Calculated properties

We ran r2SCAN on orthorhombic Ag₂HgGeSe₂Te₂ (Fmm2, orthorhombic) (-1.5% axial strain in the [100] direction) and found that its theoretical band gap is 0.00 eV. When eta-AuSn4 (Ccce) (-3% uniaxial strain along [100]) is calculated with MACE-MPA-0 (machine-learned potential), the energy difference ΔE with respect to the unstrained lattice is 2.777 meV atom⁻¹ and the uniaxial stress (tension positive) is -1.124 GPa.